adsorbate-free CoSi2(111) cut to expose an intact Si-Co-Si sandwich layer, Cl atom (bonded to Si and Co of the surface) of reacted PCl3 (split into P (on Co and Si), 2 × Cl (on Si) and Cl (on Co and Si)), adsorbed at an areal density of 0.91/nm² by RPBE ΔSCF on r2SCAN+rVV10 geometries (remark: not checked against measurements; other products may be lower) → BE(Cl 2p3/2) + Φ(adsorbate-free surface) − BE(Cl 2p3/2, Cl bonded to P in PCl3 gas) -2.09 eV
hydroxylated anatase TiO2 (001) facet with 4.7 singly coordinated OH groups per nm², Cl atom (bonded to Si; accepting an H bond from O) of intact adsorbed SiH2Cl2, adsorbed at an areal density of 0.78/nm² by PBEsol ΔSCF on r2SCAN+rVV10 geometries (remark: not checked against measurements; the real surface's full reconstruction is left out; partly dissociated, with a bond stretched by over 18%) → ΔBE(Cl 2p3/2) vs. Cl bonded to Si in SiH2Cl2(g) -1.16 eV
bare, unpassivated (110) In0.5Ga0.5As, Cl atom (bonded to Hf, and to Ga of the surface) of intact adsorbed HfCl4, adsorbed at an areal density of 0.69/nm² by PBEsol ΔSCF on r2SCAN+rVV10 geometries (remark: not checked against measurements; the alloy is an ordered stand-in) → ΔBE(Cl 2p3/2) vs. Cl bonded to Hf in HfCl4(g) -2.38 eV
hydroxylated monoclinic ZrO2(001), with 7.5 bridging OH per nm², Cl atom (in CH3AlCl; bonded to Al, and to Zr of the surface; accepting an H bond from O) of the adsorbed product of the step O-H* + AlMe2Cl → O-AlMeCl* + CH4, coverage 0.93 per nm² by r2SCAN ΔSCF on r2SCAN+rVV10 geometries (remark: not checked against measurements; the product may have lower forms) → ΔE_B(Cl 2p3/2) relative to gaseous Me2AlCl, Cl bonded to Al -1.95 eV, initial-state part of the Cl 2p3/2 shift (relative to Cl bonded to Al in gaseous AlMe2Cl) -0.35 eV, final-state (screening) part of the Cl 2p3/2 shift (relative to Cl bonded to Al in gaseous AlMe2Cl) -1.60 eV
hydroxylated α-Al2O3(0001) termination with 15.3 μ-OH/nm², Cl atom (in Cl2Si; bonded to Si; accepting an H bond from O; Cl-Si 2.19 Å) of the adsorbed product of the step O-H* + O-SiCl3* → (O)2SiCl2* + HCl (earlier: SiCl4 binds at O-H and loses Cl as HCl), adsorbed at an areal density of 0.73/nm² by HSE06 ΔSCF on r2SCAN+rVV10 geometries (remark: not checked against measurements; the product may have lower forms) → ΔBE(Cl 2p3/2) vs. Cl bonded to Si in SiCl4(g) -3.35 eV
bare TiN(100), Cl atom (in Cl4W; bonded to W, and to Ti of the surface; one of 4 alike) of reacted WCl6 (split into Cl4W (on N and Ti) and 2 × Cl (on Ti)), coverage 0.86 per nm² by RPBE ΔSCF on r2SCAN+rVV10 geometries (remark: not checked against measurements; other products may be lower) → BE(Cl 2p3/2) + Φ(adsorbate-free surface) − BE(Cl 2p3/2, Cl bonded to W in WCl6 gas) -3.82 eV
hydroxylated monoclinic HfO2(-111) surface (2.3 terminal OH/nm², 2.3 bridging OH/nm²), Cl atom (in Cl4W; bonded to W) of the adsorbed product of the step O-H* + WCl5 → O-WCl4* + HCl, adsorbed at an areal density of 0.76/nm² by r2SCAN ΔSCF on r2SCAN+rVV10 geometries (remark: not checked against measurements; the product may have lower forms) → ΔBE(Cl 2p3/2) vs. Cl bonded to H in HCl(g) -3.96 eV, Cl 2p3/2 binding-energy shift excluding final-state relaxation, relative to Cl bound to H in gaseous HCl -1.22 eV, Cl 2p3/2 core-level shift minus its initial-state part, relative to Cl bonded to H in gas-phase HCl -2.74 eV
a-SiO2 with OH coverage of 4.1 nm⁻², Cl atom (in Cl4W; bonded to W; one of 4 alike) of the adsorbed product of the step O-H* + O-WCl5* → (O)2WCl4* + HCl (earlier: WCl6 binds at O-H and loses Cl as HCl), adsorbed at an areal density of 0.69/nm² by PBEsol ΔSCF on r2SCAN+rVV10 geometries (remark: not checked against measurements; one small patch, and a learned potential made the glass; the surface is metastable, as it has a lower form; the product may have lower forms; less sure, as electrons probably drifted into a level that the hole pulls down) → ΔBE(Cl 2p3/2) vs. Cl bonded to W in WCl6(g) -1.04 eV
bare, unpassivated (111) Cu2O, Cl atom (in Cl3Si; bonded to Si; one of 2 alike) of reacted SiCl4 (split into Cl3Si (on Cu and O) and Cl (on Cu)), adsorbed at an areal density of 0.81/nm² by r2SCAN ΔSCF on r2SCAN+rVV10 geometries (remark: not checked against measurements; another termination may be more stable; the surface is metastable, as it has a lower form; includes a rearrangement of the slab; other products may be lower; less sure, as electrons probably drifted into a level that the hole pulls down) → ΔBE(Cl 2p3/2) vs. Cl bonded to Si in SiCl4(g) -1.17 eV, Cl 2p3/2 core-level shift minus its initial-state part, relative to Cl bonded to Si in gas-phase SiCl4 -1.58 eV
p(2×2) asymmetric-dimer reconstruction of clean Si(100), Cl atom (in Cl3W; bonded to W, and to Si of the surface; one of 2 alike) of reacted WCl5 (split into Cl3W (on Si) and 2 × Cl (on Si)), adsorbed at an areal density of 0.85/nm² by PBEsol ΔSCF on r2SCAN+rVV10 geometries (remark: not checked against measurements; other products may be lower) → ΔBE(Cl 2p3/2) vs. Cl bonded to H in HCl(g) -2.67 eV
bare, unpassivated (110) GaAs, Cl atom (bonded to Ti; one of 2 alike) of intact adsorbed TiCl4, adsorbed at an areal density of 0.74/nm² by r2SCAN ΔSCF on r2SCAN+rVV10 geometries (remark: not checked against measurements) → ΔBE(Cl 2p3/2) vs. Cl bonded to Ti in TiCl4(g) -2.76 eV, Cl 2p3/2 binding-energy shift excluding final-state relaxation, relative to Cl bound to Ti in gaseous TiCl4 -0.91 eV, Cl 2p3/2 core-level shift minus its initial-state part, relative to Cl bonded to Ti in gas-phase TiCl4 -1.85 eV
bare (010) surface of NiSi (space group Pnma, b < a and b < c), Cl atom (bonded to P, and to Ni of the surface; one of 2 alike) of intact adsorbed PCl3, adsorbed at an areal density of 0.89/nm² by RPBE ΔSCF on r2SCAN+rVV10 geometries (remark: not checked against measurements; the thin slab distorts; the surface is metastable, as it has a lower form; at best metastable, as a reacted form is lower) → BE(Cl 2p3/2) + Φ(adsorbate-free surface) − BE(Cl 2p3/2, Cl bonded to P in PCl3 gas) -3.37 eV
bare bixbyite In2O3(111), Cl atom (bonded to 2 In of the surface) of reacted SiHCl3 (split into Cl2HSi (on O) and Cl (on In)), coverage 0.56 per nm² by r2SCAN ΔSCF on r2SCAN+rVV10 geometries (remark: not checked against measurements; other products may be lower) → ΔBE(Cl 2p3/2) vs. Cl bonded to Si in SiHCl3(g) -3.23 eV, Cl 2p3/2 binding-energy shift excluding final-state relaxation, relative to Cl bound to Si in gaseous SiHCl3 -1.29 eV, Cl 2p3/2 core-level shift minus its initial-state part, relative to Cl bonded to Si in gas-phase SiHCl3 -1.94 eV
distorted, bare (100) slab of cubic TaN, Cl atom (bonded to Si, and to Ta of the surface; one of 3 alike) of intact adsorbed SiHCl3, adsorbed at an areal density of 0.65/nm² by r2SCAN ΔSCF on r2SCAN+rVV10 geometries (remark: not checked against measurements; the thin slab distorts; the surface is metastable, as it has a lower form; partly dissociated, with a bond stretched by over 18%; the slab is probably too thin, so it may be 0.4 eV off; at best metastable, as a reacted form is lower) → BE(Cl 2p3/2) + Φ(adsorbate-free surface) − BE(Cl 2p3/2, Cl bonded to Si in SiHCl3 gas) -3.97 eV, Cl 2p3/2 BE shift, initial-state part (adsorbate-free surface WF added, reference: Cl bonded to Si in gas-phase SiHCl3) -1.22 eV, Cl 2p3/2 BE shift due to final-state effects, referenced to Cl bound to Si in SiHCl3 vapor (WF of the adsorbate-free surface added to the BE) -2.75 eV
bare C54-TiSi2(001), Cl atom (bonded to Si, and to Ti of the surface; one of 2 alike) of intact adsorbed SiCl2, coverage 0.64 per nm² by r2SCAN ΔSCF on r2SCAN+rVV10 geometries (remark: not checked against measurements; the thin slab distorts; the surface is metastable, as it has a lower form; at best metastable, as a reacted form is lower) → BE(Cl 2p3/2) + Φ(adsorbate-free surface) − BE(Cl 2p3/2, Cl bonded to Si in SiCl2 gas) -2.81 eV, Cl 2p3/2 BE shift, initial-state part (adsorbate-free surface WF added, reference: Cl bonded to Si in gas-phase SiCl2) -0.09 eV, Cl 2p3/2 BE shift due to final-state effects, referenced to Cl bound to Si in SiCl2 vapor (WF of the adsorbate-free surface added to the BE) -2.72 eV
bare Cu(111), Cl atom (in Cl4W; bonded to W, and to 2 Cu of the surface) of the adsorbed product of the step WCl5 → WCl4* + Cl*, coverage 1.14 per nm² by RPBE ΔSCF on r2SCAN+rVV10 geometries (remark: not checked against measurements; may be in another magnetic state; the product may have lower forms) → BE(Cl 2p3/2) + Φ(adsorbate-free surface) − BE(Cl 2p3/2, Cl bonded to H in HCl gas) -4.31 eV
bare β-Ga2O3(010), Cl atom (bonded to 2 Ga of the surface; one of 2 alike) of reacted SiCl4 (split into Cl2Si (on O) and 2 × Cl (on Ga)), coverage 0.73 per nm² by PBEsol ΔSCF on r2SCAN+rVV10 geometries (remark: not checked against measurements; the surface is metastable, as it has a lower form; other products may be lower) → ΔBE(Cl 2p3/2) vs. Cl bonded to Si in SiCl4(g) -1.32 eV
fluorinated bixbyite Y2O3(111) surface (3.1 bridging F/nm²), Cl atom (bonded to 2 Y of the surface) of reacted SiMe3Cl (split into C3H9Si (on O) and Cl (on Y)), adsorbed at an areal density of 0.52/nm² by HSE06 ΔSCF on r2SCAN+rVV10 geometries (remark: not checked against measurements; other products may be lower) → Cl 2p3/2 core-electron binding energy (CEBE) shift referenced to Cl attached to Si in an isolated Si(CH3)3Cl molecule -2.39 eV
hydroxylated (0001) surface of hexagonal La2O3 with 10.0 OH groups per nm², Cl atom (bonded to 2 La of the surface; accepting 3 H bonds from O) of reacted SiMe3Cl (split into C3H9Si (on O) and Cl (on La)), adsorbed at an areal density of 0.83/nm² by PBEsol ΔSCF on r2SCAN+rVV10 geometries (remark: not checked against measurements; one of several forms of this termination; the surface is metastable, as it has a lower form; other products may be lower; a little less sure, as it converged slowly) → Cl 2p3/2 core-electron binding energy (CEBE) shift referenced to Cl attached to Si in an isolated Si(CH3)3Cl molecule -3.81 eV
Rh(111) (clean surface), Cl atom (in Cl4Nb; bonded to Nb) of reacted NbCl5 (split into Cl4Nb (on Rh) and Cl (on Rh)), adsorbed at an areal density of 1.01/nm² by RPBE ΔSCF on r2SCAN+rVV10 geometries (remark: not checked against measurements; other products may be lower) → ΔE_B(Cl 2p3/2) + Φ(adsorbate-free surface), relative to the average over 5 Cl bonded to Nb in gaseous NbCl5 -2.70 eV
bare, unpassivated (10-10) GaN, Cl atom (bonded to Si, and to Ga of the surface; Cl-Si 2.48 Å, Cl-surface Ga 2.31 Å) of intact adsorbed Si2Cl6, adsorbed at an areal density of 1.01/nm² by r2SCAN ΔSCF on r2SCAN+rVV10 geometries (remark: not checked against measurements; partly dissociated, with a bond stretched by over 18%; at best metastable, as a reacted form is lower) → ΔBE(Cl 2p3/2) vs. Cl bonded to Si in Si2Cl6(g) -2.43 eV, Cl 2p3/2 binding-energy shift excluding final-state relaxation, relative to Cl bound to Si in gaseous Si2Cl6 -0.63 eV, Cl 2p3/2 core-level shift minus its initial-state part, relative to Cl bonded to Si in gas-phase Si2Cl6 -1.80 eV
p(2×2) asymmetric-dimer reconstruction of clean Ge(100), Cl atom (bonded to Ge of the surface; one of 2 alike) of the adsorbed product of the step MoO2Cl* → MoO2* + Cl* (earlier: MoO2Cl2 dissociates at its bond to Cl), adsorbed at an areal density of 0.78/nm² by r2SCAN ΔSCF on r2SCAN+rVV10 geometries (remark: not checked against measurements; the product may have lower forms) → ΔBE(Cl 2p3/2) vs. Cl bonded to Mo in MoO2Cl2(g) -3.47 eV, Cl 2p3/2 binding-energy shift excluding final-state relaxation, relative to Cl bound to Mo in gaseous MoO2Cl2 -1.50 eV, Cl 2p3/2 core-level shift minus its initial-state part, relative to Cl bonded to Mo in gas-phase MoO2Cl2 -1.97 eV
bare W(110), Cl atom (bonded to 3 W of the surface; one of 2 alike) of the adsorbed product of the step WCl4* → WCl3* + Cl* (earlier: WCl5 dissociates at its bond to Cl), coverage 0.88 per nm² by r2SCAN ΔSCF on r2SCAN+rVV10 geometries (remark: not checked against measurements; the product may have lower forms) → BE(Cl 2p3/2) + Φ(adsorbate-free surface) − BE(Cl 2p3/2, Cl bonded to H in HCl gas) -2.89 eV, Cl 2p3/2 BE shift, initial-state part (adsorbate-free surface WF added, reference: Cl bonded to H in gas-phase HCl) 1.50 eV, Cl 2p3/2 BE shift due to final-state effects, referenced to Cl bound to H in HCl vapor (WF of the adsorbate-free surface added to the BE) -4.39 eV
bare Pt(111), Cl atom (bonded to 3 Pt of the surface) of the adsorbed product of the step AlCl3 → AlCl2* + Cl*, coverage 0.94 per nm² by PBEsol ΔSCF on r2SCAN+rVV10 geometries (remark: not checked against measurements; the program warned about the relaxation's electronic state; the product may have lower forms) → BE(Cl 2p3/2) + Φ(adsorbate-free surface) − BE(Cl 2p3/2, Cl bonded to Al in AlCl3 gas) -2.01 eV